According to DD-PBE0 on HSE06 geometries, a Ga–Sc defect pair (Ga_Mg–Sc_Mg) in periclase (magnesia) (charge +1, spin 1/2, about C2v symmetry, nucleus: Mg with 6 O at 2.02 to 2.15 Å, 4.38 Å from the atom with the most spin, mean of 2 alike) (remark: this charge is never the stable one; the isotropic part lacks core polarization) has an isotropic HFCC of magnesium-25 of -6.47 MHz and an axial component b of the ²⁵Mg hyperfine tensor (A∥ = A_iso + 2b) of -0.37 MHz. According to PBEsol (partly with r2SCAN force constants) + T-matrix, Cr substituting for Ga (Cr_Ga) in monoclinic gallium(III) oxide (charge-neutral, spin S = 3/2, on the Ga(oct) sublattice) (remark: not checked against measurements; leaves out scattering by the defect's spin or reorientation) has a lowest frequency of resonant phonon scattering, identified from phase shifts, sharp or broad of 5.0 THz. According to r2SCAN+rVV10 with HSE06 band edges, Sc substituting for In (Sc_In) in indium(III) antimonide-I (dopant-favourable growth limit, (Δμ_Sc, Δμ_In) = (-2.27, -0.41) eV with respect to the elements) (remark: an unsure finite-size correction; not checked against measurements) has an E_f(q = 0, EF = E_VBM) of 1.27 eV and a defect formation energy at mid-gap of 1.27 eV. According to DFT (PBEsol), interstitial H at the coincidence interface of Si-terminated NiSi2(111) with N-terminated TiN(111) (one solute atom per 0.88 nm², matched at 7:12 surface cells, rotated by 10.9°, TiN strained by -2.8% and -2.8%) (remark: the same calculation in r2SCAN missed its lab check; an idealized interface, with no sites tried inside the TiN; the conductor would break within itself first; the fracture surfaces are metastable) has a change in ideal work of separation per segregant atom, Rice-Wang thermodynamic model, segregant on the TiN fracture surface (negative if embrittling) of -1.37 eV. At the hybrid DFT (HSE06) level, a Mn–S defect pair (Mn_Ga–S_N) in wurtzite gallium(III) nitride (P6_3mc, no. 186) (spin magnetic moments of 3 and 4 μB in charge states +2 and +1, respectively) (remark: the pair isn't bound at some charges; such values missed their lab check) shows a reorganization energy in charge state +2, from the optimized geometry of charge state +1 of 0.52 eV, a Huang–Rhys factor S for relaxation in charge state +2 from the geometry of charge state +1 of 12, an effective phonon energy at charge +2, +2/+1 configuration coordinate of 37 meV, a reorganization energy in charge state +1, from the optimized geometry of charge state +2 of 0.63 eV, a Huang–Rhys factor S for relaxation in charge state +1 from the geometry of charge state +2 of 14 and an effective phonon energy at charge +1, +2/+1 configuration coordinate of 40 meV. According to RPBE on r2SCAN+rVV10 geometries, single Zr atom on freestanding 1H-MoSe2 monolayer with two adjacent Se column vacancies (four Se atoms missing) (remark: not checked against measurements; leaving the opening costs more) has an Eb for penetration through the sheet, from the landing site of 0.82 eV. According to r2SCAN+rVV10, SnS2 (P-3m1) (1T polytype, in tension along [0001], other stresses relaxed) has an E (small strain) of 25.8 GPa. According to hybrid DFT (HSE06), Ir substituting for Sc (Ir_Sc) in cubic scandia (Wyckoff site 8a, coordination number 6 with O ligands, mean distance 2.12 Å, each chemical potential equal to the energy per atom of the pure element) (remark: a hybrid suits this metal reservoir poorly; not checked against measurements) has an E_f(q = -1, EF = E_VBM) of 12.95 eV, an E_f(q = -3, EF = E_VBM) of 22.72 eV and an E_f(q = -4, EF = E_VBM) of 27.68 eV. According to r2SCAN ΔSCF on HSE06 geometries, an N atom (bonded to 3 Ga at 1.86 to 2.02 Å and 1 Al at 1.91 Å; 3.2 Å from the defect's centre; 6.0 Å into the Al0.25Ga0.75N from the interface at the Ga face (0001) of GaN) at an N vacancy (charge +3; 6.1 Å into the Al0.25Ga0.75N from the interface at the Ga face (0001) of GaN) in a stack of coherent epitaxial film of Al0.25Ga0.75N on the (0001) surface of GaN (remark: atoms' shifts narrowly missed their lab check; one small model of the interface; the alloy is an ordered stand-in) has a N 1s BE shift vs. the same atom without the defect of 1.26 eV. At the hybrid DFT (HSE06) level, a carbon–silicon divacancy (Vac_C–Vac_Si) in 4H-silicon carbide (P6_3mc, no. 186) (ground-state configuration in each charge state) (remark: the spin is unsure; not checked against measurements) shows a ΔEf (q = 0) at a hydrostatic volume change ΔV/V0 = -1.5% of -42 meV, a ΔEf (q = 0) at a hydrostatic volume change ΔV/V0 = +1.5% of 19 meV, a change in defect formation energy at -2% biaxial strain in the (001) plane for charge state 0 of -138 meV, a change in defect formation energy at +2% biaxial strain in the (001) plane for charge state 0 of -84 meV, a ΔE_form (-1% strain, uniaxial stress ∥ [100], q = 0, most stable orientation) of -78 meV and a ΔE_form (+1% strain, uniaxial stress ∥ [100], q = 0, most stable orientation) of -31 meV. At the r2SCAN+rVV10 level, the band of the C-O stretch of O bonded to C and two Mo (the 2nd highest in wavenumber of 3 such; one mode per cell) at the reacting site after the step Ru(dmbd)(CO)3 → Ru(dmbd)(CO)2* + CO* (dmbd = 2,3-dimethylbutadiene) on clean Mo(110) (slab model with a cell area of 1.1 nm²) (remark: such values missed their lab check in r2SCAN+rVV10; the product may have lower forms) shows an ω_harm of 1153 cm⁻¹ and a harmonic freq. (deuterated, H → D) of 1153 cm⁻¹. At the HSE06 on r2SCAN geometries level, an O atom (bonded to 2 In and 1 Zn; 2.88 Å from the defect) at an O vacancy holding two H (charge 0; as two H on metals; the missing O was bonded to 4 In; nearest metals In at 2.1 Å, In at 2.2 Å, In at 2.3 Å, In at 2.4 Å and Ga at 3.2 Å) in amorphous In-Ga-Zn-O (In:Ga:Zn = 4:1:1) (remark: such values missed their lab check; a learned potential made the glass) shows a nuclear quadrupole coupling constant C_Q of ¹⁷O of 4.15 MHz.